We ran r2SCAN meta-GGA on L21 Co$_{2}$VGa and found that its density is 8.47 g/cm³, its cohesive energy is 4.56 eV/atom and its states at Fermi level is 0.28 per eV per atom.
When LiEuPSe$_{4}$ (#40) is calculated with r2SCAN+rVV10, the density is 4.77 g/cm³, the energy above competing phases is 70 meV/atom and the cohesive energy is 3.67 eV/atom.
When BaAuP (#194) is calculated with GGA-PBE, the density is 7.73 g/cm³, the energy above competing phases is -115 meV/atom, the cohesive energy is 3.73 eV/atom and the states at Fermi level is 0.10 per eV per atom.
When LaNb4O6 (P4/mmm) is calculated with r2SCAN meta-GGA, the density is 7.20 g/cm³, the cohesive energy is 6.89 eV/atom and the states at Fermi level is 0.38 per eV per atom.
When lithium manganese(III) oxide (#14) is calculated with r2SCAN+U, the density is 4.25 g/cm³. As measured, LiMnO2 (orthorhombic, Pmmn) has a density of 4.2 g/cm³.
When PbMnF$_{6}$ (#148) is calculated with r2SCAN+U, the density is 5.07 g/cm³ and the energy above competing phases is 154 meV/atom.
When GdRuAl$_{4}$Ge$_{2}$ (#166) is calculated with r2SCAN meta-GGA, the density is 5.52 g/cm³, the energy above competing phases is 72 meV/atom, the cohesive energy is 4.57 eV/atom and the states at Fermi level is 0.17 per eV per atom.
When In$_{2}$PbP$_{2}$ (#194) is calculated with r2SCAN meta-GGA, the density is 6.38 g/cm³, the energy above competing phases is 124 meV/atom, the cohesive energy is 3.06 eV/atom and the states at Fermi level is 0.07 per eV per atom.
When SrMnHf2O6 (Pmn21) is calculated with r2SCAN+U, the density is 7.77 g/cm³ and the energy above competing phases is 60 meV/atom.
When DyRh3PdPb (R3m) is calculated with r2SCAN meta-GGA, the density is 12.37 g/cm³, the energy above competing phases is 72 meV/atom and the states at Fermi level is 0.54 per eV per atom.
We ran r2SCAN meta-GGA on Cr$_{2}$BeB$_{6}$ (#191) (ISPIN = 1) and found that its density is 4.53 g/cm³, its cohesive energy is 5.45 eV/atom and its states at Fermi level is 0.443 per eV per atom.
When PBrCl$_{4}$ (#215) is calculated with rev-vdW-DF2, the density is 2.18 g/cm³ and the energy above competing phases is 23 meV/atom.
When ZrIrSn (P-62c) is calculated with r2SCAN meta-GGA, the density is 11.59 g/cm³, the cohesive energy is 6.19 eV/atom and the states at Fermi level is 0.423 per eV per atom.
When Ag$_{2}$NiBr$_{6}$ (#148) (ISPIN = 1) is calculated with r2SCAN+rVV10, the density is 5.66 g/cm³ and the cohesive energy is 2.60 eV/atom.
We ran r2SCAN+rVV10 on Cs4BiSbCl12 (R-3m) and found that its density is 3.81 g/cm³, its energy above competing phases is 12 meV/atom and its cohesive energy is 3.07 eV/atom.
When Ni$_{4}$MnO$_{5}$ (#139) is calculated with r2SCAN+U, the density is 6.45 g/cm³ and the energy above competing phases is 22 meV/atom.